First-principles data

With r2SCAN+rVV10, we obtain for RbI₂F in P4/mmm a heat of formation of -1.42 eV/atom.
With r2SCAN, we obtain for MoLi₄O₅ in P-1 a heat of formation of -2.29 eV/atom.
With r2SCAN+rVV10, we obtain for zinc chloroborate (Zn₃B₇O₁₃Cl) in R3c a heat of formation of -2.40 eV/atom.
Calculations on Bi₂Cd₂LiK in P-3m1 with r2SCAN yield a heat of formation of -0.38 eV/atom.
With HSE06, we obtain for ThTlNS in P-3m1 a heat of formation of -1.49 eV/atom.
Calculations on AlSbCl6 in P63 with r2SCAN+rVV10 yield a heat of formation of -1.41 eV/atom.
Calculations on BiBF₆ in Cm with r2SCAN+rVV10 yield a heat of formation of -2.82 eV/atom.
Calculations on Cs2PbSe2 in Ibam with r2SCAN yield a heat of formation of -1.07 eV/atom.
With r2SCAN, we obtain for BePdAs in F-43m a heat of formation of -0.19 eV/atom.
Calculations on Nb3H in I-4m2 with r2SCAN yield a heat of formation of -0.12 eV/atom.
With r2SCAN, we obtain for TiAl2 in I4/mmm a heat of formation of -0.28 eV/atom.
Calculations on CaTa₂B₄O₁₂ in P-1 with r2SCAN yield a heat of formation of -2.86 eV/atom.
With r2SCAN, we obtain for AlCa₂LiH₂ in P-4m2 a heat of formation of -0.30 eV/atom.
With PBEsol, we obtain for Pd₂LaSi₂ in I4/mmm a heat of formation of -0.98 eV/atom.
With r2SCAN, we obtain for ordered CuSe₀.₅S₀.₅ in P-4m2 a heat of formation of -0.24 eV/atom.
Calculations on δ-molybdenum mononitride in P6₃mc with r2SCAN yield a heat of formation of -0.51 eV/atom. Experiment gives MoN (phase not stated) a formation enthalpy of -70 kJ/mol.